DFT results

Task: estimate the LDA result for tetragonal As1 B2 P1 (P-4m2) (2/2 superlattice).
Answer: onset energy of strong light absorption (abs. coeff. 10/μm) 3.380 eV, optical reflectance for 589 nm light 29.44 %, refractive index at 589 nm 3.372, optical constant k at λ = 589 nm 0.007, refractive index at 193 nm 2.535 and optical constant k at λ = 193 nm 3.668